Simulation summary

* the reaction SiHCl3* → SiCl3* + H* on Si-terminated NiSi2(111) precovered with 5.2 CH2CHCH2 per nm², 1.15 nm² cell: rev-vdW-DF2 (remark: this method missed its lab check on clean surfaces' barriers; the layer has a lower arrangement that the search missed; the surface itself rearranges; the search may have missed a lower arrangement of the layer; no saddle was found on the path) highest energy on the proposed pathway, relative to the vapour-phase reactant 0.51 eV